Calculated properties

- LaMn12 (I4/mmm, No. 139): MACE-MPA-0 (machine-learned potential) isotropic shear modulus μ (Hill approximation) 77.23 GPa, E_VRH 192.8 GPa, C11 211.7 GPa, C12 70.71 GPa, C13 82.49 GPa, C33 264.6 GPa